First-principles data

| Formula | Space group | Method | Total magnetic moment per atom [Bohr magnetons per atom] |
|---|---|---|---|
| Y$_2$GeI$_2$ | R$\bar{3}$m | DFT-PBE | 0.00 |
| LaMnCuGa2 | I-4m2 | DFT (r2SCAN) | 0.00 |
| V2SbTe | Pmm2 | DFT-PBEsol | 0.00 |
| Ta$_3$Cr$_3$BeP$_2$ | P$\bar{6}$2m | DFT (r2SCAN) | 0.18 |
| Cs$_3$LaBi$_2$ | Ibam | r2SCAN+rVV10 | 0.00 |
| Li3Mg | Fm-3m | DFT-PBE | 0.00 |
| ordered Hg$_{0.25}$Cd$_{0.75}$Te | P$\bar{4}$3m | r2SCAN+rVV10 | 0.00 |
| BiOBr | Pnma | DFT-PBE | 0.00 |
| Gd$_3$H$_2$O$_2$Cl$_2$ | P$\bar{3}$m1 | DFT-PBE | 0.68 |
| Cd2Mn3O8 | C2/m | DFT-PBEsol | 0.23 |
| RuIrZn$_2$ | Fm$\bar{3}$m | DFT (r2SCAN) | 0.33 |
| rubidium tetrafluoridobromate(III) (RbBrF$_4$) | Amm2 | DFT (r2SCAN) | 0.00 |
| Bi$_2$ThO$_4$Cl$_2$ | I4/mmm | DFT (r2SCAN) | 0.00 |
| Gd2NHCl2 | Pccm | DFT-PBE | 0.00 |
| CaPb$_2$TeO$_6$ | C2/c | DFT (r2SCAN) | 0.00 |
| Hf$_3$Ta$_2$O$_{11}$ | Pnna | hybrid DFT (HSE06) | 0.00 |
| Au$_2$ZnAl | P$\bar{3}$m1 | DFT-PBE | 0.00 |
| perovskite LuGaO3 | Pnma | hybrid DFT (HSE06) | 0.00 |
| tetragonal YMn2GaGe | I4mm, #107 | DFT (r2SCAN) | 0.00 |
| Zr$_2$Pd$_2$In | P4$_2$/mnm | DFT-PBE | 0.00 |
| V$_2$WRu$_9$ | R3m | DFT (r2SCAN) | 0.00 |
| silver orthomolybdate (Ag$_2$MoO$_4$) | Fddd | DFT-PBE | 0.00 |
| MnAl2Te4 | Amm2 | DFT (r2SCAN) | 0.00 |
| OsBP$_5$ | Pc | DFT (r2SCAN) | 0.00 |
| Nb3SeBr7 | P3m1 | r2SCAN+rVV10 | 0.00 |
| LaLu$_2$Pt$_2$ | P3m1 | DFT-PBEsol | 0.00 |
| spinel CdCr2O4 | Fd-3m | DFT (r2SCAN) | 0.00 |
| Eu$_3$Ga$_2$P$_4$ | C2/c | DFT (r2SCAN) | 2.33 |
| rutile manganous fluoride | - | r2SCAN+U+rVV10 | 0.00 |
| Ba(CN)$_2$ | R$\bar{3}$m | DFT (r2SCAN) | 0.00 |
| LuNiGe$_2$ | Immm | DFT (r2SCAN) | 0.00 |
| TlTa(BO3)2 | P-3 | DFT (r2SCAN) | 0.00 |